Computed values

According to LDA, tetragonal Mg2PdZn intermetallic (P4/mmm) (-0.5% uniaxial strain along [001]) has an average DOS within approximately ±0.2 eV of the Fermi level of 0.295 states/eV per atom.